Calculated properties

- AgCu4F7 (No. 44): DFT (r2SCAN) effective hole mass parallel to a 3.8 mₑ, hole eff. mass (c direction) 6.1 mₑ, hole eff. mass (b direction) 20 mₑ
- AgTi2(PO4)3 (R-3c): DFT (r2SCAN) hole effective mass in the ab plane 6.0 mₑ, hole eff. mass (c direction) 2.2 mₑ
- skippenite (Bi2TeSe2) (R-3m): r2SCAN+rVV10 hole effective mass in the ab plane 0.42 mₑ, hole eff. mass (c direction) 1.9 mₑ
- BaSi2-type BaGe2: DFT (r2SCAN) effective hole mass parallel to a 0.32 mₑ, hole eff. mass (c direction) 0.74 mₑ, hole eff. mass (b direction) 0.83 mₑ
- Ba8Fe8O21 (No. 1): r2SCAN+U hole effective mass at 9° from the a axis 0.65 mₑ, hole mass 13° off the (010) normal 3.1 mₑ
- MgRb2Se4Th (No. 10): r2SCAN+rVV10 effective hole mass parallel to a 0.62 mₑ, out-of-plane hole effective mass (⊥ ab) 3.5 mₑ, hole eff. mass (b direction) 4.2 mₑ
- BFeH5NO9P2 (No. 14): r2SCAN+U hole mass 6° off the ab-plane normal 2.2 mₑ, hole effective mass at 6° from the a axis 16 mₑ, hole eff. mass (b direction) 21 mₑ
- Cl8O2Se4Te3W2 (No. 9): r2SCAN+U+rVV10 hole mass 4° off the ab-plane normal 1.4 mₑ, hole eff. mass (b direction) 8.5 mₑ, hole effective mass at 4° from the a axis 9.4 mₑ